DFT results

According to rev-vdW-DF2, an ordered monolayer of the phosphonic acid C8H19O3P (R-PO(OH)2 → RPO3H* + ½ H2, R = octyl) on clean rhodium (111) surface (Γ = 4.02 molecules nm⁻², 1/cell) (remark: this kind of calculation missed its lab check; such changes were mostly too negative) has a change in work function on coating of -1.62 eV.